N8 Si3 Sn3 [Pm], Al<sub>Si</sub> (site 1 of 3), 1 in every 6 substituted | mBJ | net μ<sub>spin</sub> per cell 1 μ_B | largest atomic spin magnetic moment 0.365 μ_B
Hf1 O8 Ti1 Zr2 [C222], Sb<sub>Zr</sub>, 1 in every 6 substituted | GGA-PBE | net μ<sub>spin</sub> per cell 1 μ_B | largest atomic spin magnetic moment 0.372 μ_B
Al1 Ca1 La1 O4 [I4mm], Zn<sub>Al</sub>, 1 in every 5 substituted | GGA-PBEsol | net μ<sub>spin</sub> per cell 1 μ_B | largest atomic spin magnetic moment 0.142 μ_B
K4 P2 Zn1 [R-3m], V<sub>K</sub><sup>0</sup> (10-fold site), +1% biaxial strain in the (0001) plane, 28-atom supercell | GGA-PBE | net μ<sub>spin</sub> per cell 0.992 μ_B | largest atomic spin magnetic moment 0.155 μ_B